Calculations on Fe2IrAl in F-43m with r2SCAN yield a shortest Fe–Al distance of 2.55 Å, a smallest iron–iron separation d_min of 2.55 Å and a shortest Fe–Ir distance of 2.55 Å.
With r2SCAN+U+rVV10, we obtain for CsTlFe2Cl8 in C2/m a shortest Fe–Cl distance of 2.20 Å, a shortest Tl–Cl distance of 3.21 Å and a shortest Cs–Cl distance of 3.47 Å.